First-principles data

* TaNbCAs [P-6m2], Si incorporated on the As sublattice (Si_As) (next to 6 Nb), 1/8 substitution: SevenNet-0 (machine-learned potential) substitution energy 0.34 eV
* Rb2SeF4Br2 [I4/mmm], Cs incorporated on the Rb sublattice (Cs_Rb), 1/8 substitution: DFT (LDA) (remark: doubtful: it includes the strain energy of another functional's geometry) substitution energy 0.04 eV
* rhombohedral perovskite lanthanum aluminum oxide, Hg incorporated on the Al sublattice (Hg_Al), 1/14 substitution: hybrid DFT (HSE06) (remark: doubtful: it includes the strain energy of another functional's geometry) substitution energy 11.93 eV
* K5LiSb2 [R-3m], Mg incorporated on the Li sublattice (Mg_Li), 1/4 substitution: r2SCAN+rVV10 (remark: doubtful) substitution energy 1.14 eV
* BaAu2SnS4 [I222], O incorporated on the S sublattice (O_S), 1/16 substitution: DFT (r2SCAN) substitution energy -0.68 eV
* NaAuPbTe2 [P-1], Sc substituting for Pb, 1 in 6: r2SCAN+rVV10 substitution energy -1.38 eV
* InAl3B4As8 [Cm], Sb incorporated on the As sublattice (Sb_As) (site 6 of 8), 1/24 substitution: DFT (LDA) (remark: doubtful: it includes the strain energy of another functional's geometry) substitution energy 0.15 eV
* Sn2Te2Se, P substituting for Se in a sheet, 1 in 7: DFT (PBEsol) (remark: doubtful) substitution energy 0.75 eV
* Pt2S2SeTe [Cm], Bi incorporated on the Pt sublattice (Bi_Pt) (next to 1 S, 2 Se and 3 Te), 1/12 substitution: DFT (r2SCAN) (remark: doubtful: it includes the strain energy of another functional's geometry) substitution energy 1.53 eV
* WAl5 [P6322], Nb substituting for W, 1 in 6: DFT (r2SCAN) substitution energy -0.57 eV
* MoVSe2Te2 [P3m1], Ga incorporated on the Mo sublattice (Ga_Mo), 1/4 substitution: DFT (r2SCAN) (remark: doubtful: it includes the strain energy of another functional's geometry) substitution energy 2.47 eV
* Y4S3O4 [Amm2], As incorporated on the O sublattice (As_O) (site 2 of 3), 1/12 substitution: DFT (r2SCAN) substitution energy 8.56 eV